Computed values

When N substituting for C (next to 5 Hf and 1 Ti) in Hf2TiC3 (I4/mmm) (1 in 15) is calculated with PBEsol, the substitution energy is -2.3 eV.